Simulation summary

* Ti2Pt3Zn2 (R-3m): MACE-MPA-0 (machine-learned potential) V/N 16.4 Å³/atom